First-principles data

[r²SCAN+U] NiMnO₂(OH) in Cmc2₁: root-mean-square displacement of nickel atoms along a at 298 K = 0.065 angstrom, rms displacement u_rms of Ni along [010] at T = 298 K = 0.070 angstrom, square root of the c-axis mean-square displacement (MSD) of Ni at 298 K = 0.062 angstrom, root-mean-square displacement of manganese atoms along a at 298 K = 0.056 angstrom, rms displacement u_rms of Mn along [010] at T = 298 K = 0.061 angstrom, square root of the c-axis mean-square displacement (MSD) of Mn at 298 K = 0.076 angstrom
[r²SCAN+U] CaLaBiFeO₆ in Pc: root-mean-square displacement of calcium atoms along a at 298 K = 0.090 angstrom, rms displacement u_rms of Ca along [010] at T = 298 K = 0.085 angstrom, square root of the c-axis mean-square displacement (MSD) of Ca at 298 K = 0.099 angstrom, root-mean-square displacement of lanthanum atoms along a at 298 K = 0.082 angstrom, rms displacement u_rms of La along [010] at T = 298 K = 0.079 angstrom, square root of the c-axis mean-square displacement (MSD) of La at 298 K = 0.083 angstrom
[r²SCAN] strontium magnesium iridium oxide Sr₃MgIrO₆ in R-3c: square root of the c-axis mean-square displacement (MSD) of O at 298 K = 0.082 angstrom, rms vibrational amplitude of oxygen in a direction perpendicular to c at 298 K = 0.085 angstrom
[r²SCAN+U] magnesium manganese oxide MgMnO₃ in Pnma: root-mean-square displacement of magnesium atoms along a at 298 K = 0.069 angstrom, rms displacement u_rms of Mg along [010] at T = 298 K = 0.094 angstrom, square root of the c-axis mean-square displacement (MSD) of Mg at 298 K = 0.074 angstrom, root-mean-square displacement of manganese atoms along a at 298 K = 0.049 angstrom, rms displacement u_rms of Mn along [010] at T = 298 K = 0.051 angstrom, square root of the c-axis mean-square displacement (MSD) of Mn at 298 K = 0.050 angstrom
[r²SCAN+U] Ni₃TeO₆ in R3: square root of the c-axis mean-square displacement (MSD) of Ni at 298 K = 0.067 angstrom, rms vibrational amplitude of nickel in a direction perpendicular to c at 298 K = 0.063 angstrom, square root of the c-axis mean-square displacement (MSD) of Te at 298 K = 0.051 angstrom, rms vibrational amplitude of tellurium in a direction perpendicular to c at 298 K = 0.050 angstrom, square root of the c-axis mean-square displacement (MSD) of O at 298 K = 0.072 angstrom, rms vibrational amplitude of oxygen in a direction perpendicular to c at 298 K = 0.068 angstrom
[r²SCAN+U] NiAs₂O₄ in P4₂/mbc: square root of the c-axis mean-square displacement (MSD) of Ni at 298 K = 0.067 angstrom, rms vibrational amplitude of nickel in a direction perpendicular to c at 298 K = 0.084 angstrom, square root of the c-axis mean-square displacement (MSD) of As at 298 K = 0.083 angstrom, rms vibrational amplitude of arsenic in a direction perpendicular to c at 298 K = 0.087 angstrom, square root of the c-axis mean-square displacement (MSD) of O at 298 K = 0.080 angstrom, rms vibrational amplitude of oxygen in a direction perpendicular to c at 298 K = 0.109 angstrom
[r²SCAN] strontium platinum hydride Sr₂PtH₆ in Cmce: root-mean-square displacement of strontium atoms along a at 298 K = 0.098 angstrom, rms displacement u_rms of Sr along [010] at T = 298 K = 0.094 angstrom, square root of the c-axis mean-square displacement (MSD) of Sr at 298 K = 0.094 angstrom, root-mean-square displacement of platinum atoms along a at 298 K = 0.096 angstrom, rms displacement u_rms of Pt along [010] at T = 298 K = 0.111 angstrom, square root of the c-axis mean-square displacement (MSD) of Pt at 298 K = 0.111 angstrom
[r²SCAN] Ca-Mg-Pt compound Ca₂MgPt₂ in Immm: root-mean-square displacement of platinum atoms along a at 298 K = 0.085 angstrom, rms displacement u_rms of Pt along [010] at T = 298 K = 0.095 angstrom, square root of the c-axis mean-square displacement (MSD) of Pt at 298 K = 0.098 angstrom
[r²SCAN] LaSiP3 in P21/c: root-mean-square displacement of phosphorus atoms along a at 298 K = 0.090 angstrom, rms displacement u_rms of P along [010] at T = 298 K = 0.091 angstrom, square root of the c-axis mean-square displacement (MSD) of P at 298 K = 0.093 angstrom
[r²SCAN+U] Mg₃FeSi₂O₈ in Pmc2₁: root-mean-square displacement of magnesium atoms along a at 298 K = 0.071 angstrom, rms displacement u_rms of Mg along [010] at T = 298 K = 0.070 angstrom, square root of the c-axis mean-square displacement (MSD) of Mg at 298 K = 0.079 angstrom, root-mean-square displacement of iron atoms along a at 298 K = 0.071 angstrom, rms displacement u_rms of Fe along [010] at T = 298 K = 0.074 angstrom, square root of the c-axis mean-square displacement (MSD) of Fe at 298 K = 0.067 angstrom
[r²SCAN+U] CaNi(CO₃)₂ in R-3: square root of the c-axis mean-square displacement (MSD) of Ca at 298 K = 0.084 angstrom, rms vibrational amplitude of calcium in a direction perpendicular to c at 298 K = 0.089 angstrom, square root of the c-axis mean-square displacement (MSD) of Ni at 298 K = 0.083 angstrom, rms vibrational amplitude of nickel in a direction perpendicular to c at 298 K = 0.072 angstrom, square root of the c-axis mean-square displacement (MSD) of C at 298 K = 0.085 angstrom, rms vibrational amplitude of carbon in a direction perpendicular to c at 298 K = 0.076 angstrom
[r²SCAN] CuMg5O6 in C2/m: root-mean-square displacement of copper atoms along a at 298 K = 0.068 angstrom, rms displacement u_rms of Cu along [010] at T = 298 K = 0.060 angstrom, square root of the c-axis mean-square displacement (MSD) of Cu at 298 K = 0.068 angstrom, root-mean-square displacement of magnesium atoms along a at 298 K = 0.068 angstrom, rms displacement u_rms of Mg along [010] at T = 298 K = 0.063 angstrom, square root of the c-axis mean-square displacement (MSD) of Mg at 298 K = 0.068 angstrom